Simulation summary

Calculations on Ca3La3Au4 [Amm2] with r²SCAN yield an incompressibility of 52 GPa.

Calculations on VCo6Al5 [Cmmm] with r²SCAN yield a shear modulus G of 124 GPa, an elastic modulus (E) of 304 GPa, a Poisson's ratio ν of 0.22, a volumetric mass density of 6.48 g/cm3, a bulk modulus −V(∂P/∂V) of 183 GPa and an elastic anisotropy index Aᵁ of 0.28.

With r2SCAN+rVV10, we obtain for C4H8AgNO4S2 [P21/c] a mean Bader charge on silver atoms of 0.57 e, a mean Bader charge on carbon atoms of 0.05 e, a mean Bader charge on oxygen atoms of -0.73 e, a mean Bader charge on nitrogen atoms of 0.87 e, a mean Bader charge on hydrogen atoms of 0.16 e and a mean Bader charge on sulfur atoms of 0.02 e.

Calculations on Ti2Pd2Sn [R-3m] with r²SCAN yield a reflectance at 450 nm of 51 %, a reflectance at 550 nm of 55 %, a reflectance at 633 nm of 54 % and a reflectance at 650 nm of 53 %.

With r²SCAN, we obtain for ZrCo2Cu [P4/mmm] an absolute value of eQV_zz/h at the cobalt nucleus of 29.9 MHz, a highest ν_NQR(Co) of 6.41 MHz, an electric field gradient (EFG) Vzz at copper nuclei of -1.11 ×10²¹ V/m², a copper electric field gradient (EFG) asymmetry parameter of 0.00, an absolute value of eQV_zz/h at the copper nucleus of 5.89 MHz and a highest ν_NQR(Cu) of 2.95 MHz.

With r²SCAN, we obtain for YTiSn [P4/nmm] a Drude plasma energy ħΩ_p of 2.60 eV, a vF,rms of 3.99 ×10⁵ m/s, a ρ·λ of 30.0 ×10⁻¹⁶ Ω m², a minimum plasma frequency of 1.65 eV, an ωp,max of 2.96 eV and a resistivity × MFP along the best axis of 23.4 ×10⁻¹⁶ Ω m².

With r²SCAN, we obtain for CaYSi4 [Immm] a number of 4d electrons per yttrium atom in filled states of 2.3, an Y 4d-band center vs. EF (occupied states) of -2.72 eV, a number of 3p electrons per silicon atom in filled states of 3.1 and a Si 3p-band center vs. EF (occupied states) of -4.17 eV.

Calculations on K2AcBiS4 [P2/m] with r2SCAN shifted to the HSE06 gap + spin-orbit coupling yield a zero-frequency electronic refractive index of 2.45, an electronic part of the relative permittivity (εel) of 6.01, a refractive index at 589 nm of 2.74, a static electronic birefringence of 0.217, a birefringence (λ = 589 nm) of 0.352 and an E_onset (direct absorption, α = 1/μm) of 2.45 eV.

With r²SCAN, we obtain for Yb2SnGe2 [P4/mbm] an incompressibility of 59 GPa.

With r²SCAN, we obtain for CaAg3Al2 [P6/mmm] an imaginary part of the dielectric constant due to interband transitions at 0.5 eV of 65, an imaginary part of the dielectric constant due to interband transitions at 0.75 eV of 48, an imaginary part of the dielectric constant due to interband transitions at 1 eV of 39, an imaginary part of the dielectric constant due to interband transitions at 1.25 eV of 16, an imaginary part of the dielectric constant due to interband transitions at 1.5 eV of 9.7 and an imaginary part of the dielectric constant due to interband transitions at 2 eV of 13.

Calculations on BaCe(CO3)2F [R-3m] with r2SCAN+U yield a density of states effective mass for electrons of 16 m_0, a CB effective density of states at room temperature of 1.6e+21 per cm³, an E(next same-spin CB) − E(lowest CB) of 0.00 eV, an exchange splitting between the conduction band minima of the two spin channels of 0.89 eV, a valence band DOS mass of 30 m_0 and a 300 K effective density of valence-band states NV of 4.2e+21 per cm³.

Calculations on CoNi3Zn [P21/m] with r²SCAN yield an absolute value of eQV_zz/h at the zinc nucleus of 0.456 MHz and a highest ν_NQR(Zn) of 0.128 MHz.